DFT results

r²SCAN with semicore states run on a-InGaZnO₄ model prepared by cooling at 3 K/ps, Ga atom (bonded to 4 O at 1.84 to 1.94 Å), defect-free quenched configuration #4 (remark: such values missed their lab check; a learned potential made the glass) finished: gallium-71 quadrupolar coupling C_Q = 18.6 MHz